## La<sub>2</sub>Rh<sub>2</sub>Au in P4/mbm, #127, (100) surface, film thickness 7.4 Å
r²SCAN+D3(BJ) results
E<sub>surf</sub>: 1.44 J/m^2

## ReB2-type ruthenium diboride, (10-10) surface, film thickness 5.0 Å
SevenNet-l3i5 (machine-learned potential) results
E<sub>surf</sub>: 2.25 J/m^2

## Ag4SnSe5 in I4/m, (001) surface, 5.5 Å film
DFT (PBEsol) results
E<sub>surf</sub>: 0.33 J/m^2

## TiMnRuSn in F-43m, #216, (110) surface, film thickness 4.3 Å
DFT (r2SCAN) results
remark: doubtful: it includes the strain energy of another functional's geometry
E<sub>surf</sub>: 1.23 J/m^2

## Sc4GaC2Sb in P-6m2, (11-20) surface, 8.3 Å film
hybrid DFT (HSE06) results
remark: doubtful: it includes the strain energy of another functional's geometry
E<sub>surf</sub>: 1.45 J/m^2

## Cu2GeS3 in Imm2, (100) surface, 3.7 Å film
MACE-MPA-0 (machine-learned potential) results
E<sub>surf</sub>: 0.25 J/m^2

## Mg5Zr4 in I4/mmm, (110) surface, 13.9 Å film
DFT (r2SCAN) results
E<sub>surf</sub>: 1.89 J/m^2

## Ti2TaBi in P4/mmm, (110) surface, 4.9 Å film
PET-OMAD-S (machine-learned potential) results
E<sub>surf</sub>: 1.23 J/m^2

## Nb3IrPt2 in P4/mmm, (110) surface, 4.0 Å film
DFT (PBEsol) results
E<sub>surf</sub>: 2.74 J/m^2

## double perovskite Ba<sub>2</sub>CaTeO<sub>6</sub>, (110) surface, film thickness 11.8 Å
MS0 results
remark: doubtful: it includes the strain energy of another functional's geometry
E<sub>surf</sub>: 1.18 J/m^2

## Ba5Ga in P4/mmm, (110) surface, 11.7 Å film
PET-MAD-S 1.6 (machine-learned potential) results
E<sub>surf</sub>: 0.33 J/m^2

## V<sub>5</sub>Cu in Cmmm, #65, (010) surface, film thickness 18.0 Å
hybrid DFT (HSE06) results
remark: doubtful: it includes the strain energy of another functional's geometry
E<sub>surf</sub>: 3.27 J/m^2

## MgHg4Te5 in R3m, (010) surface, 9.2 Å film
DFT (PBEsol) results
E<sub>surf</sub>: 0.21 J/m^2

## palladium phosphide sulfide in P2<sub>1</sub>3, #198, (001) surface, film thickness 14.5 Å
rMS-RPBEl results
remark: doubtful: it includes the strain energy of another functional's geometry
E<sub>surf</sub>: 0.20 J/m^2

## CaHfIr in P4/nmm, (100) surface, 9.0 Å film
vdW-DF-C09 results
remark: doubtful: it includes the strain energy of another functional's geometry
E<sub>surf</sub>: 1.60 J/m^2

## CaAuBiSe<sub>3</sub> in P2<sub>1</sub>/m, #11, (010) surface, film thickness 8.1 Å
PBEsol+D3 results
remark: doubtful: it includes the strain energy of another functional's geometry
E<sub>surf</sub>: 0.88 J/m^2